First-principles data

Crystal  Symmetry  Theory  Result
Li2WO4·H2O  Pna21  DFT (r2SCAN)  depth of the self-trapped electron's level 2.58 eV; electron self-trapping energy 1.11 eV; depth of the level of an electron self-trapped on W 2.58 eV
barium sodium niobate (NaBa2Nb5O15)  P4bm  DFT (r2SCAN)  depth of the self-trapped electron's level 0.64 eV; electron self-trapping energy 0.23 eV; depth of the level of an electron self-trapped on Nb 0.64 eV
Ti3Sn7O20  Cmmm  DFT (r2SCAN)  depth of the self-trapped electron's level 0.93 eV; electron self-trapping energy 0.28 eV
PbTi(PO4)2  C2/c  DFT (r2SCAN)  depth of the self-trapped electron's level 1.85 eV; electron self-trapping energy 0.85 eV